Relaxed structures from a DFT study of B on Ga's site next to Ca on Ga's site in GaN (P63mc)

They can include metastable forms, forms that only their symmetry keeps from distorting, and reference structures, such as a clean host or a free molecule. Many lattices were held, and may come from another functional. Learned potentials proposed many of the starting structures, and made any amorphous part.

A supercell with the defect (1 B, 1 Ca, 34 Ga and 36 N atoms, charge -1), relaxed in r2SCAN:
72
Lattice="-7.9599 2.7574 5.1846 7.9599 -2.7574 5.1846 4.7759 8.2721 5.1846" pbc="T T T"
N -0.239 1.958 1.87
Ca 1.585 0.777 2.31
Ga -1.654 0.951 2.594
N 6.35 -1.849 4.52
N -3.181 3.662 4.514
N 0.007 3.686 4.543
N 3.204 3.688 4.538
N -1.671 0.93 4.559
N 1.569 0.927 4.61
N 4.771 0.902 4.553
Ga 4.753 -0.942 5.181
Ga -3.295 1.849 5.189
Ga -0.012 1.831 5.185
Ga 3.15 1.824 5.185
Ga 6.362 1.819 5.192
Ga -1.597 4.58 5.182
Ga 1.606 4.59 5.18
Ga 4.797 4.559 5.195
Ga 3.294 7.369 5.196
N 6.374 6.905 6.759
N 4.68 -0.945 7.149
N -3.212 1.834 7.133
N 3.169 1.831 7.147
N 6.342 1.861 7.138
N 4.755 4.529 7.135
N 8.01 4.502 7.146
N -1.543 4.594 7.128
N 1.61 4.603 7.13
N -4.55 4.714 7.053
N 0.012 7.365 7.146
N 3.208 7.361 7.14
N -0.017 1.844 7.15
Ga 7.968 6.347 7.72
Ga 4.772 6.362 7.721
Ga -1.602 0.922 7.761
Ga 4.762 0.91 7.755
Ga 7.936 0.927 7.768
Ga 9.605 3.636 7.79
Ga -3.145 3.694 7.775
Ga 0.023 3.681 7.772
Ga 3.175 3.652 7.781
Ga 6.368 3.664 7.79
Ga -4.726 6.442 7.76
Ga -1.582 6.426 7.763
Ga 1.608 6.44 7.767
Ga -0.083 9.2 7.824
Ga 1.581 0.929 7.865
N 0.001 3.719 9.71
N 3.21 3.73 9.718
N 6.389 3.678 9.744
N 9.632 3.684 9.746
N -1.588 6.406 9.72
N 7.933 6.427 9.68
N 1.601 6.454 9.725
N 4.799 6.456 9.68
N 1.588 0.972 9.796
N -2.947 9.222 9.812
N -0.241 9.206 9.808
Ga -0.02 1.865 10.338
Ga 3.197 1.867 10.338
Ga 1.601 4.595 10.367
Ga 4.798 4.624 10.376
Ga 7.995 4.598 10.367
Ga -0.009 7.309 10.383
Ga 3.203 7.359 10.364
Ga 6.369 7.39 10.378
B -1.591 9.574 10.49
N 1.61 4.571 12.322
N 4.817 4.66 12.336
N 3.223 7.338 12.336
N 6.361 7.384 12.322
Ga 4.841 6.469 13.013

A supercell with the defect (1 B, 1 Ca, 34 Ga and 36 N atoms, charge -1), relaxed in HSE06:
72
Lattice="-7.9599 2.7574 5.1846 7.9599 -2.7574 5.1846 4.7759 8.2721 5.1846" pbc="T T T"
N -0.24 1.957 1.869
Ca 1.586 0.781 2.314
Ga -1.655 0.952 2.591
N 6.35 -1.849 4.521
N -3.18 3.663 4.515
N 0.007 3.686 4.543
N 3.205 3.688 4.538
N -1.67 0.929 4.559
N 1.57 0.925 4.621
N 4.771 0.903 4.552
Ga 4.753 -0.94 5.179
Ga -0.011 1.832 5.186
Ga 3.151 1.823 5.186
Ga 6.362 1.819 5.191
Ga -3.291 1.851 5.191
Ga -1.596 4.58 5.181
Ga 1.607 4.59 5.179
Ga 4.798 4.555 5.196
Ga 3.291 7.371 5.198
N 6.374 6.904 6.761
N -3.212 1.833 7.134
N 3.171 1.833 7.148
N 6.341 1.86 7.138
N 4.756 4.528 7.136
N 8.009 4.501 7.146
N -1.543 4.595 7.128
N 1.609 4.603 7.13
N -4.548 4.715 7.051
N 0.011 7.365 7.146
N 3.208 7.36 7.141
N 4.679 -0.944 7.15
N -0.02 1.846 7.15
Ga 7.97 6.344 7.718
Ga 4.771 6.359 7.719
Ga -1.601 0.921 7.762
Ga 4.761 0.911 7.756
Ga 7.934 0.926 7.766
Ga 9.604 3.635 7.788
Ga -3.144 3.697 7.772
Ga 0.022 3.681 7.771
Ga 3.175 3.653 7.781
Ga 6.368 3.662 7.789
Ga -4.725 6.442 7.758
Ga -1.582 6.426 7.762
Ga 1.607 6.439 7.767
Ga -0.083 9.201 7.823
Ga 1.582 0.932 7.863
N -0.001 3.722 9.71
N 3.211 3.733 9.718
N 6.389 3.679 9.743
N 9.631 3.683 9.746
N -1.588 6.406 9.721
N 7.934 6.427 9.681
N 1.599 6.454 9.726
N 4.799 6.456 9.68
N 1.588 0.991 9.788
N -2.947 9.219 9.814
N -0.241 9.203 9.811
Ga -0.019 1.867 10.337
Ga 3.197 1.869 10.337
Ga 1.6 4.594 10.366
Ga 4.798 4.624 10.375
Ga 7.994 4.598 10.366
Ga -0.01 7.306 10.384
Ga 3.201 7.359 10.362
Ga 6.368 7.389 10.382
B -1.591 9.562 10.492
N 1.61 4.571 12.322
N 4.819 4.66 12.336
N 3.222 7.338 12.338
N 6.361 7.383 12.325
Ga 4.841 6.468 13.012

A supercell with the defect (1 B, 1 Ca, 34 Ga and 36 N atoms, charge -1), relaxed in PBEsol:
72
Lattice="-7.9599 2.7574 5.1846 7.9599 -2.7574 5.1846 4.7759 8.2721 5.1846" pbc="T T T"
N -0.234 1.955 1.871
Ca 1.585 0.783 2.33
Ga -1.653 0.95 2.593
N 6.349 -1.85 4.521
N -3.179 3.662 4.515
N 0.007 3.684 4.544
N 3.207 3.69 4.539
N -1.667 0.929 4.558
N 1.571 0.927 4.618
N 4.772 0.904 4.554
Ga 4.753 -0.941 5.18
Ga -3.29 1.848 5.189
Ga -0.011 1.83 5.189
Ga 3.152 1.825 5.189
Ga 6.366 1.818 5.191
Ga -1.596 4.58 5.183
Ga 1.607 4.59 5.179
Ga 4.803 4.57 5.193
Ga 3.289 7.367 5.195
N 6.374 6.922 6.76
N 4.682 -0.944 7.147
N -3.209 1.835 7.133
N 6.343 1.862 7.137
N 4.756 4.533 7.135
N 8.007 4.507 7.143
N -1.542 4.593 7.13
N 1.61 4.602 7.129
N -4.553 4.711 7.054
N 0.011 7.366 7.144
N 3.205 7.361 7.139
N -0.015 1.841 7.155
N 3.169 1.83 7.154
Ga 4.776 6.367 7.717
Ga 7.964 6.353 7.716
Ga -1.603 0.92 7.762
Ga 4.765 0.91 7.756
Ga 7.936 0.926 7.768
Ga 9.601 3.638 7.787
Ga -3.145 3.694 7.775
Ga 0.025 3.679 7.772
Ga 3.176 3.654 7.78
Ga 6.368 3.667 7.787
Ga -4.726 6.441 7.761
Ga -1.582 6.427 7.762
Ga 1.607 6.439 7.768
Ga -0.08 9.201 7.824
Ga 1.583 0.919 7.864
N 0.006 3.706 9.712
N 3.203 3.718 9.719
N 6.388 3.678 9.742
N 9.628 3.683 9.743
N -1.586 6.407 9.719
N 7.934 6.429 9.679
N 1.596 6.454 9.726
N 4.797 6.452 9.679
N 1.588 0.914 9.808
N -2.95 9.234 9.808
N -0.237 9.22 9.804
Ga -0.016 1.85 10.341
Ga 3.193 1.853 10.341
Ga 1.598 4.594 10.369
Ga 4.794 4.619 10.375
Ga 7.992 4.599 10.365
Ga -0.013 7.322 10.381
Ga 3.2 7.357 10.362
Ga 6.367 7.386 10.378
B -1.591 9.636 10.475
N 1.609 4.571 12.323
N 4.815 4.658 12.334
N 3.22 7.338 12.334
N 6.361 7.378 12.32
Ga 4.837 6.468 13.012

A supercell with the defect (1 B, 1 Ca, 34 Ga and 36 N atoms, charge -1), relaxed in RPBE:
72
Lattice="-7.9599 2.7574 5.1846 7.9599 -2.7574 5.1846 4.7759 8.2721 5.1846" pbc="T T T"
N -0.224 1.944 1.878
Ca 1.59 0.823 2.437
Ga -1.653 0.94 2.589
N 6.336 -1.857 4.519
N -3.163 3.66 4.516
N 3.224 3.7 4.549
N -1.653 0.923 4.558
N 4.776 0.912 4.56
N 0.011 3.673 4.551
N 1.58 0.93 4.676
Ga 4.747 -0.938 5.173
Ga -3.278 1.842 5.178
Ga -0.011 1.824 5.214
Ga 3.167 1.838 5.215
Ga 6.385 1.81 5.188
Ga -1.588 4.582 5.188
Ga 1.611 4.589 5.177
Ga 4.828 4.623 5.183
Ga 3.271 7.356 5.183
N 6.369 7.037 6.744
N 4.689 -0.941 7.137
N -3.201 1.839 7.127
N 6.35 1.865 7.135
N 4.758 4.546 7.13
N 7.996 4.53 7.133
N -1.532 4.587 7.138
N 1.61 4.596 7.131
N -4.557 4.704 7.06
N 0.012 7.366 7.135
N 3.194 7.357 7.133
N -0.002 1.82 7.189
N 3.163 1.819 7.19
Ga 4.8 6.397 7.685
Ga 7.933 6.39 7.682
Ga -1.615 0.91 7.762
Ga 4.778 0.907 7.757
Ga 7.936 0.923 7.772
Ga 9.586 3.648 7.776
Ga -3.139 3.69 7.779
Ga 0.034 3.666 7.78
Ga 3.18 3.657 7.782
Ga 6.368 3.677 7.779
Ga -4.726 6.442 7.768
Ga -1.58 6.428 7.758
Ga 1.603 6.436 7.767
Ga -0.067 9.198 7.822
Ga 1.586 0.862 7.857
N 0.029 3.643 9.723
N 3.175 3.662 9.727
N 6.382 3.675 9.738
N 9.611 3.68 9.734
N -1.577 6.408 9.714
N 4.788 6.436 9.662
N 7.929 6.435 9.658
N 1.576 6.453 9.726
N -2.961 9.286 9.79
N -0.229 9.281 9.788
N 1.59 0.644 9.871
Ga 3.195 7.346 10.349
Ga -0.012 1.779 10.358
Ga 3.19 1.787 10.356
Ga 1.592 4.592 10.376
Ga 4.777 4.599 10.366
Ga 7.986 4.607 10.354
Ga -0.032 7.381 10.369
Ga 6.361 7.367 10.373
B -1.595 9.949 10.396
N 1.606 4.571 12.33
N 4.81 4.651 12.327
N 3.21 7.335 12.318
N 6.358 7.345 12.305
Ga 4.818 6.463 13.008
